Simulation summary

Q: What does r²SCAN + a Boltzmann size-effect model give for Sn4AuNi2 (R-3m) (J ∥ [1-100] on (11-20), single crystal, Fuchs-Sondheimer-type diffuse surfaces with p = 0) (remark: not checked against measurements; its bulk resistivity comes from a calculation that missed its lab check)?
A: The thin-film resistivity at 295 K and 5 nm thickness is 15.9 μΩ-cm, the thin-film resistivity at 295 K and 10 nm thickness is 12.4 μΩ-cm and the thin-film resistivity at 295 K and 20 nm thickness is 10.3 μΩ-cm.

Q: What does r²SCAN + a Boltzmann size-effect model give for Nb5B6 (Cmmm) (top surface (011), transport along [100], monocrystalline, completely diffuse boundary scattering, cell chosen with a < b) (remark: not checked against measurements; its bulk resistivity comes from a calculation that missed its lab check)?
A: The thin-film resistivity at 295 K and 5 nm thickness is 22.3 μΩ-cm, the thin-film resistivity at 295 K and 10 nm thickness is 16.7 μΩ-cm and the thin-film resistivity at 295 K and 20 nm thickness is 13.7 μΩ-cm.

Q: What does r²SCAN + a Boltzmann size-effect model give for Cu2Lu (Imma) (Fuchs–Sondheimer p = 0, no grain-boundary scattering, averaged over orientations) (remark: not checked against measurements; its bulk resistivity comes from a calculation that missed its lab check)?
A: The thin-film resistivity at 295 K and 5 nm thickness is 33.9 μΩ-cm, the thin-film resistivity at 295 K and 10 nm thickness is 27.0 μΩ-cm, the thin-film resistivity at 295 K and 20 nm thickness is 23.4 μΩ-cm and the thin-film resistivity at 295 K and 50 nm thickness is 21.4 μΩ-cm.

Q: What does r²SCAN + a Boltzmann size-effect model give for LiIr3 (Imm2) ((101) top surface, current along [11-1], single crystal with fully diffuse surfaces) (remark: not checked against measurements; its bulk resistivity comes from a calculation that missed its lab check)?
A: The thin-film resistivity at 295 K and 5 nm thickness is 30.6 μΩ-cm, the thin-film resistivity at 295 K and 10 nm thickness is 25.8 μΩ-cm and the thin-film resistivity at 295 K and 20 nm thickness is 23.2 μΩ-cm.